| Formula | Space group | Method | Result |
|---|---|---|---|
| LiCrV(P2O7)2 | P1 | r2SCAN+U | n-type DOS effective mass 6.5 m_e; effective DOS Nc (T = 300 K) 4.2e+20 per cm³; energy of the next same-spin conduction band above the lowest conduction band 0.14 eV; energy separation to the opposite-spin conduction band minimum 0.88 eV; mh 6.9 m_e; mh* (DOS) 6.8 m_e |
| AuPuTe3Tl | Cmcm | r2SCAN+rVV10 | spacing between the uppermost valence band and the next one of like spin 0.00 eV |
| ScPd | Pnma | r²SCAN | mean atoms-in-molecules (AIM) charge on Sc 1.57 e; mean atoms-in-molecules (AIM) charge on Pd -1.57 e |
| CsMgAuSe2 | Cmme | r2SCAN+rVV10 | n-type DOS effective mass 0.40 m_e; effective DOS Nc (T = 300 K) 6.4e+18 per cm³; splitting between the lowest and second-lowest conduction bands 0.53 eV; mh 0.71 m_e; mh* (DOS) 2.4 m_e; valence band effective density of states Nv at room temperature 9.3e+19 per cm³ |
| V5Ru6Pt | Immm | r²SCAN | elastic modulus c11 389 GPa; elastic modulus c12 245 GPa; elastic modulus c13 190 GPa; elastic modulus c22 355 GPa; elastic modulus c23 226 GPa; elastic modulus c33 402 GPa |
| BrNRa2 | R-3m | r2SCAN+rVV10 shifted to the HSE06 gap | computed offset of the absorption onset above the band gap 0.97 eV; absorption threshold for vertical transitions at α = 10 μm⁻¹ 2.98 eV; linear absorption coefficient (direct transitions, 589 nm) 0.20 per μm; ideal PCE at 0.5 μm absorber thickness (direct transitions only) 9.4 % |
| Bi2MgRh2 | Pmmn | r²SCAN | net spin magnetic moment including spin–orbit interaction 0.28 μB per formula unit |
| BaAg5In7 | Imm2 | r²SCAN | mean atoms-in-molecules (AIM) charge on Ba 1.17 e; mean atoms-in-molecules (AIM) charge on Ag -0.31 e; mean atoms-in-molecules (AIM) charge on In 0.05 e |
| IO8P2Tl | C2/m | r²SCAN | electron effective mass 1.10 m_e |
| FePt8Zn2 | C2/m | r²SCAN | mean atoms-in-molecules (AIM) charge on Fe 1.02 e; mean atoms-in-molecules (AIM) charge on Pt -0.31 e; mean atoms-in-molecules (AIM) charge on Zn 0.72 e |
| KO6RbV2 | C2/c | r²SCAN | formation energy -2.5 eV per atom |
| As3Se2 | R-3m | r2SCAN+rVV10 | shortest As–As bond length 2.50 Å; NN As–Se separation 2.64 Å |